Computed values

Sc-doped monoclinic Hf$_{0.75}$Zr$_{0.25}$O$_{2}$ (P21/c) with Sc on 12.5% of cation sites and charge-compensating vacancies on 3.12% of O sites, cell and ions relaxed to zero stress, single Hf$_{21}$Zr$_{7}$Sc$_{4}$O$_{62}$ SQS cell | r2SCAN+rVV10 | β: 99.4 deg | cell volume divided by the number of cation sites: 34.45 Å3
monoclinic P21/c HfO$_{2}$ co-doped with Ba (3.12%) and Mo (3.12%) on the cation sublattice, cell and ions relaxed to zero stress, single Hf$_{30}$BaMoO$_{64}$ SQS cell | r2SCAN+rVV10 | β: 98.8 deg | cell volume divided by the number of cation sites: 34.50 Å3
Mg-doped monoclinic Hf$_{0.75}$Zr$_{0.25}$O$_{2}$ (P21/c) with Mg on 6.25% of cation sites and charge-compensating vacancies on 3.12% of O sites, cell and ions relaxed to zero stress, single Hf$_{23}$Zr$_{7}$Mg$_{2}$O$_{62}$ SQS cell | r2SCAN+rVV10 | β: 99.3 deg | cell volume divided by the number of cation sites: 34.35 Å3
Pr-doped monoclinic Hf$_{0.5}$Zr$_{0.5}$O$_{2}$ (P21/c) with Pr on 12.5% of cation sites and charge-compensating vacancies on 3.12% of O sites, cell and ions relaxed to zero stress, single Hf$_{14}$Zr$_{14}$Pr$_{4}$O$_{62}$ SQS cell | r2SCAN+rVV10 | β: 98.5 deg | cell volume divided by the number of cation sites: 35.82 Å3